DFT results

| formula | space group | case | functional | remark | result |
|---|---|---|---|---|---|
| BaSr2AlO4F | #140 | substitutional In impurity at the Sr site (In_Sr), 1 in every 8 substituted | HSEsol | - | calculated maximum bandgap in the neighbourhood of the Fermi energy 2.693 eV; calculated HOMO-LUMO energy gap ΔEHL 1.252 eV; total magnetic moment per cell 1 Bohr magnetons; largest atomic spin magnetic moment 0.227 Bohr magnetons |
| Fe3PtNi4 | #2 | - | HSE06 | - | calculated Eg 0.00 eV |
| In3As2Sb | #36 | - | r2SCAN+D3(BJ) | - | heat of formation -0.29 eV/atom |
| AgAl5 | #123 | neutral H interstitial defect (H_i), 24-atom cell, Al-rich growth conditions | LDA | doubtful: it includes the strain energy of another functional's geometry | ΔEf 0.35 eV |
| CrTiSiN | R3m | (11-20) surface, 8.7 Å film | r2SCAN | - | mean nearest-neighbor separation 2.114 angstrom; separation of the film's two opposite outermost atomic planes 7.296 angstrom; closest atom–atom distance 1.928 angstrom |
| Zr5AlPb2(101) slab | #140 | thickness t = 7.4 Å | MACE-MPA-0 (machine-learned potential) | - | specific surface energy 1.37 J m⁻² |
| Cd5ZnSe6 | #1 | substitutional Au impurity at the Cd site (Au_Cd) (site 1 of 5), 1 in every 10 substituted | LDA | doubtful: it includes the strain energy of another functional's geometry | energy of substitution 1.92 eV |
| LaZn3N3 | #194 | substitutional Ga impurity at the Zn site (Ga_Zn) (4-fold site), 1 in every 18 substituted | PBEsol | - | calculated maximum bandgap in the neighbourhood of the Fermi energy 0.619 eV; calculated HOMO-LUMO energy gap ΔEHL 0.000 eV |
| Ir4CuAl5 | P4/mmm | (110) surface, 8.4 Å film | r2SCAN+D3(BJ) | - | electronic density of states near the Fermi level (within about 0.2 eV) 0.379 states/eV per atom |
| TiFe2Al5 | #139 | - | r2SCAN | - | heat of formation -0.33 eV/atom |
| FrHPo(010) slab | #38 | thickness t = 12.5 Å | r2SCAN | doubtful | specific surface energy 0.13 J m⁻² |
| Mg2Sc2Zr | #139 | - | PET-OMAD-S (machine-learned potential) | - | heat of formation -0.04 eV/atom |
| BaTiV2O8(10-10) slab | #164 | thickness t = 9.5 Å | HSE06 | - | mean nearest-neighbor separation 1.742 angstrom; separation of the film's two opposite outermost atomic planes 8.282 angstrom; closest atom–atom distance 1.558 angstrom |
| Hg2STe(110) slab | #122 | thickness t = 8.8 Å | r2SCAN | - | calculated direct gap Eg,dir 1.012 eV |
| Zr3NbTa2Au4 | #38 | - | r2SCAN | - | electronic density of states near the Fermi level (within about 0.4 eV) 0.778 states/eV per atom; mixing enthalpy with respect to I4/mmm Nb2TaAu2 and I4/mmm Zr2TaAu2 -1.556 meV/atom |
| Cd2Hg2ZnSe3S2 | #8 | - | r2SCAN | - | cell volume per atom 26.4 Å^3/atom |